DFT results

r²SCAN+rVV10 gives a C atom (in C2H6N; bonded to 3 H and N; C-N 1.45 Å) of the adsorbed product of the step Hf(NMe2)3* → Hf(NMe2)2* + NMe2* (earlier: Hf(NMe2)4 dissociates at its bond to NMe2) on bare TiN(100) (coverage 0.86 per nm²) (remark: the program warned about the relaxation's electronic state; the product may have lower forms) a shortest C–H bond of 1.08 angstrom, a longest C-H bond distance of 1.10 angstrom and a z coordinate relative to the highest non-hydrogen atom of the slab without adsorbate of 2.9 angstrom.
r²SCAN+rVV10 gives a C atom (bonded to 3 H and N; one of 2 alike) of intact adsorbed 1,3-dimethylimidazol-2-ylidene on amorphous SiO2 surface with F at an areal density of 4.1 atoms/nm² (surface coverage 0.69 nm⁻²) (remark: one small patch, and a learned potential made the glass; the surface is metastable, as it has a lower form) a shortest C–H bond of 1.08 angstrom, a longest C-H bond distance of 1.09 angstrom, a d(C–N) of 1.46 angstrom and a z coordinate relative to the highest non-hydrogen atom of the slab without adsorbate of -1.0 angstrom.
r²SCAN+rVV10 gives a C atom (bonded to 2 H, O and C; one of 3 alike) of intact adsorbed (3-aminopropyl)triethoxysilane on surface-hydroxylated m-ZrO2(-111) (4.5 OH_br/nm²) (surface coverage 0.75 nm⁻²) (remark: a bond of the surface opens) a shortest C–H bond of 1.09 angstrom, a longest C-H bond distance of 1.10 angstrom, a d(C–O) of 1.43 angstrom, a d_C-C of 1.51 angstrom and a z coordinate relative to the highest non-hydrogen atom of the slab without adsorbate of 2.5 angstrom.
r²SCAN+rVV10 gives a C atom (in C4H12N2Ti; bonded to 3 H and N; one of 4 alike) of the adsorbed product of the step Ti(NMe2)3* → Ti(NMe2)2* + NMe2* (earlier: Ti(NMe2)4 dissociates at its bond to NMe2) on clean W(110) surface (surface coverage 0.88 nm⁻²) (remark: the product may have lower forms) a shortest C–H bond of 1.09 angstrom, a longest C-H bond distance of 1.10 angstrom, a d(C–N) of 1.47 angstrom and a z coordinate relative to the highest non-hydrogen atom of the slab without adsorbate of 3.2 angstrom.